| Crystal | Space group | Case | Method | Remark | E(q = -1, Req of q = -2) − E(q = -1, Req of q = -1) [eV] | Huang–Rhys factor on the q = -1 potential energy surface, starting from the q = -2 structure | Effective harmonic phonon energy of the q = -1 potential energy curve in the -1/-2 configuration coordinate diagram [meV] | E(q = -2, Req of q = -1) − E(q = -2, Req of q = -2) [eV] | Huang–Rhys factor on the q = -2 potential energy surface, starting from the q = -1 structure | Effective harmonic phonon energy of the q = -2 potential energy curve in the -1/-2 configuration coordinate diagram [meV] |
|---|---|---|---|---|---|---|---|---|---|---|
| rutile germanium(IV) oxide | P4_2/mnm, no. 136 | cobalt-for-germanium substitution (CoGe), net spin 0 μB at charge -1 and 1 μB at charge -2, in a metastable form at charge -2 | HISS | a lower electronic state was found; such values missed their lab check | 1.23 | 17 | 70 | 1.24 | 17 | 67 |